First-principles data

rev-vdW-DF2 run on an adlayer of atomic C on Ru(0001), 1.02 nm² cell finished: WF at 13.8 per nm² = 5.90 eV, mean Bader charge per adsorbate at 13.8 per nm² = -0.40 e, WF at 15.7 per nm² = 5.85 eV, mean Bader charge per adsorbate at 15.7 per nm² = -0.36 e
r2SCAN run on molybdenum (space group Im-3m), free-standing (110) nanofilm (thickness 4.01 nm), 18 atomic layers (remark: this method missed its lab check on elements' work functions) finished: workfunction ϕ = 4.55 eV
r2SCAN+rVV10 run on pseudomorphic W on Ir(111), 3 monolayers finished: electronic work function (EWF) = 5.60 eV, nearest-neighbor distance from the first layer to substrate Ir = 2.68 angstrom, mean Bader charge per first-layer atom = 0.40 e, magnitude of the Hirshfeld spin population N↑ − N↓ per atom in the top layer = 0.00 μB, Ed − EF of the surface layer = 0.20 eV
rev-vdW-DF2 run on adlayer of SiH on the Si-terminated (10-12) surface of NbSi2, 1.53 nm² cell (remark: the surface itself rearranges) finished: WF at 11.7 per nm² = 4.50 eV, mean Bader charge per adsorbate at 11.7 per nm² = -0.08 e, WF at 13.7 per nm² = 4.36 eV, mean Bader charge per adsorbate at 13.7 per nm² = -0.09 e, WF at 14.3 per nm² = 4.37 eV, mean Bader charge per adsorbate at 14.3 per nm² = -0.09 e
PBEsol on rescaled r2SCAN geometries run on NbAs (space group I41md), free-standing 0.68 nm thick (112) film, 6 atomic layers, unlike faces with the top one Nb-terminated (remark: this method missed its lab check on elements' work functions) finished: work function Φ averaged over both faces = 4.22 eV
r2SCAN+rVV10 run on Re(0001) substrate with a pseudomorphic Fe coating, 2 monolayers finished: electronic work function (EWF) = 4.37 eV, nearest-neighbor distance from the first layer to substrate Re = 2.63 angstrom, mean Bader charge per first-layer atom = 0.13 e, magnitude of the Hirshfeld spin population N↑ − N↓ per atom in the top layer = 3.03 μB, Ed − EF of the surface layer = -1.28 eV
r2SCAN+rVV10 run on pseudomorphic Os on Nb(110), 2 monolayers (remark: a stack has a lower form in a 2×2 cell) finished: electronic work function (EWF) = 5.02 eV, nearest-neighbor distance from the first layer to substrate Nb = 2.67 angstrom, mean Bader charge per first-layer atom = -0.38 e, magnitude of the Hirshfeld spin population N↑ − N↓ per atom in the top layer = 0.00 μB, Ed − EF of the surface layer = -1.56 eV
rev-vdW-DF2 run on adlayer of SiCl on the Si-terminated (10-12) surface of TaSi2, 1.53 nm² cell finished: WF at 7.9 per nm² = 5.37 eV, mean Bader charge per adsorbate at 7.9 per nm² = -0.15 e, WF at 8.5 per nm² = 5.33 eV, mean Bader charge per adsorbate at 8.5 per nm² = -0.15 e, WF at 11.8 per nm² = 5.53 eV, mean Bader charge per adsorbate at 11.8 per nm² = -0.10 e
rev-vdW-DF2//r2SCAN+rVV10 run on initially bare Pt(111), after adsorbing 5.0 I per nm², 0.80 nm² cell (remark: r2SCAN+rVV10 missed its lab check on level shifts; r2SCAN+rVV10's magnetism here may be an artefact) finished: vacuum level relative to the Fermi level = 4.49 eV, ΔWF vs. unmodified surface = -1.44 eV
r2SCAN+rVV10 run on coherent epitaxial Ru layer on a one-monolayer-thick WS2 sheet, 2 monolayers finished: electronic work function (EWF) = 4.53 eV, nearest-neighbor distance from the first layer to substrate S = 2.44 angstrom, mean Bader charge per first-layer atom = 0.12 e, magnitude of the Hirshfeld spin population N↑ − N↓ per atom in the top layer = 1.65 μB, Ed − EF of the surface layer = -1.36 eV
rev-vdW-DF2 run on adlayer of Me-amd on Si-terminated CoSi2(111), 1.12 nm² cell, Me-amd: N,N'-dimethylacetamidinate (remark: the surface itself rearranges; a forced packing, past saturation; the thin slab's top layer has slid) finished: WF at 4.5 per nm² = 1.98 eV, mean Bader charge per adsorbate at 4.5 per nm² = -0.91 e, WF at 5.4 per nm² = 2.76 eV, mean Bader charge per adsorbate at 5.4 per nm² = -0.85 e
rev-vdW-DF2 run on Ag adatom on a free-standing 1H-TaS2 monolayer containing a single top-layer S vacancy, where it lands from above, in a periodic sheet of 47 atoms finished: work function on the side with the atom = 5.80 eV
r2SCAN run on copper (space group Fm-3m), free-standing (100) nanofilm (thickness 0.72 nm), 4 atomic layers, with 7.8 F atoms/nm² adsorbed in an ordered layer on the top face (remark: this method missed its lab check on elements' work functions) finished: work function Φ averaged over both faces = 5.62 eV
rev-vdW-DF2 run on layer of O adatoms on Si-terminated RhSi (011) (MnP-type, axes b < a < c), 1.58 nm² cell (remark: the surface itself rearranges; at best metastable in rev-vdW-DF2; lies above a mixture of thinner and denser layers in rev-vdW-DF2; may be far too high, as forms that rebuild the surface were set aside) finished: WF at 12.6 per nm² = 6.52 eV, mean Bader charge per adsorbate at 12.6 per nm² = -1.42 e
r2SCAN run on nickel monoaluminide (space group Pm-3m), free-standing (110) nanofilm (thickness 0.61 nm), 3 atomic layers, with 8.6 F atoms/nm² adsorbed in an ordered layer on the top face (remark: this method missed its lab check on elements' work functions) finished: work function Φ averaged over both faces = 4.98 eV
RPBE on rescaled r2SCAN geometries run on ruthenium monoaluminide (space group Pm-3m), free-standing (110) nanofilm (thickness 1.05 nm), 5 atomic layers (remark: this method missed its lab check on elements' work functions) finished: workfunction ϕ = 4.60 eV